Li2CuHfO4 (I-4m2) by r²SCAN → net magnetic moment μ 0.00 μB per atom
LiSc2Cl6 (P4_2/mnm) by r²SCAN (remark: the magnetic order is undecided) → net magnetic moment μ 0.11 μB per atom